Simulation summary

formula; symmetry; case; theory; result
MgCu2; P63/mmc; (10-10) surface, 12.8 Å film; DFT (r2SCAN); "average nearest-neighbor distance 2.546 Å; geometric slab thickness excluding atomic radii 11.28 Å; shortest interatomic distance d_min 2.376 Å"
Hf2Zr2S3O3; Cm; -; MACE-MPA-0 (machine-learned potential); "modulus of rigidity (Hill average) 39.83 GPa; modulus of elasticity (Hill average) 102.0 GPa; highest Gamma-point phonon wavenumber of the calculated cell 391.8 cm⁻¹; ν_H 0.281; speed of sound (longitudinal, polycrystalline) 4.265 km/s; transverse acoustic velocity v_T in polycrystalline form 2.355 km/s"
tetragonal LaFeSn3(100) surface; I4mm, no. 107; 4.7 Å film; PBEsol+DMFT; "largest lasting magnetic moment of any d shell in the paramagnetic regime 2.379 μ_B; max. d-shell μ_inst 2.595 μ_B"
tetragonal ordered Ba0.5Sr0.5WO4(100) surface; I-4m2, no. 119; 3.9 Å film; DFT (r2SCAN); surface energy γ 0.36 J/m^2